DFT results

Compound & Symmetry & Case & Theory & Remark & Result \\
\hline
monoclinic YHO$_{2}$ & - & - & PBE & - & volume 11.3 Å³ per atom \\
tetragonal TiNbCu$_{2}$Al$_{4}$ & #115 & - & PBE & - & density of states within about 0.4 eV of the Fermi level 0.763 states/eV per atom \\
EuIn2Ge2 & P4mm & - & PET-OMat-S (machine-learned potential) & - & bulk modulus 35 GPa \\
Hg2SSe & P3m1 & - & PBE & doubtful: it includes the strain energy of another functional's geometry & formation energy -0.15 eV per atom \\
InGaSSe & - & sheet & LDA & doubtful & electron affinity 4.39 eV \\
rhombohedral InAlAs$_{2}$ & #160 & - & RPBE & - & hole mass (harmonic mean over directions) 0.104 m_e \\
monoclinic InGa$_{3}$As$_{2}$Sb$_{2}$ & #6 & - & PBE & doubtful: it includes the strain energy of another functional's geometry & formation energy -0.19 eV per atom \\
CuAu-ordered GaAlAs$_{2}$ & - & - & PBEsol & - & volume 22.8 Å³ per atom \\
trigonal CdZn$_{3}$Se$_{2}$Te$_{2}$ & #156 & - & Stillinger-Weber (force field) & - & shear modulus (Hill average) 28.12 GPa; Young's modulus (Hill average) 73.81 GPa; elastic constant C11 105.0 GPa; elastic constant C12 50.27 GPa; elastic constant C13 42.79 GPa; elastic constant C33 108.7 GPa \\
trigonal AlGaN$_{2}$ & #156 & m/n superlattice, m = 2, n = 2 & PBEsol & - & theoretical band gap 2.73 eV \\
orthorhombic LiLaCdAs$_{2}$ & #47 & - & PET-OMAD-S (machine-learned potential) & - & volume 21.3 Å³ per atom \\
WTe$_{2}$ & - & 2D sheet, two monolayers in the same orientation, tellurium above tungsten & r2SCAN & doubtful & electron affinity 3.66 eV \\